Calculated properties

clean (111) surface of platinum, surface Pt atom (bonded to 9 Pt, and to I of the adsorbate; level with the adsorbate-free surface's top heavy atom; one of 6 alike) beside reacted SiH2I2 (split into SiH (on Pt), H (on Pt) and 2 × I (on Pt)), adsorbed at a surface density of 0.94 × 10¹⁴ per cm²; PBEsol ΔSCF on r2SCAN+rVV10 geometries (remark: its lab check passed, but had no case like this; other products may be lower); EB(Pt 4f7/2) (EF = 0, calibrated to one experimental line): 70.97 eV; binding energy offset of the platinum 4f7/2 photoemission peak from the substrate's own peak: -0.09 eV